crystal & space group & method & remark & directionally averaged hole effective mass (harmonic mean) [m_0] \\
\hline
RbCa2Cl5 & Immm & SCAN+rVV10 & doubtful & 2.427 \\